Simulation summary

Experiment gives NaFeO2 (Pna21) a density of 3.36 g/cm³ (β, orthorhombic, calculated from X-ray cell). Calculations on NaFeO2 (Pna21) with r2SCAN yield a density of 3.42 g/cm³, an energy above competing phases of -58 meV/atom and a cohesive energy of 4.65 eV/atom.
Calculations on BaCr2OS2 (P4/mmm, No. 123) with r2SCAN yield an energy of formation of -1.7 eV/atom.
With r2SCAN, we obtain for nickel(III) fluoride (NiF3) (R-3, No. 148) a calculated least direct gap of 1.03 eV.
Calculations on ScMoRe (Imma, No. 74) with r2SCAN yield a shear modulus of 72 GPa and a Young's modulus of 194 GPa.
With r2SCAN, we obtain for LiTl2AlF6 (Fm-3m, No. 225) a net moment of 0.0 μB/atom.
With HSE06, we obtain for Tl2CdSnTe4 (I-42m, No. 121) a calculated band gap of 1.0 eV.
Calculations on V4FePd5 (P4/m, No. 83) with r2SCAN yield a density of 9.25 g/cm³, a cohesive energy of 4.61 eV/atom and a states at Fermi level of 0.976 per eV per atom.
With r2SCAN, we obtain for AlNbMoO7 (R3) an energy of formation of -2.7 eV/atom.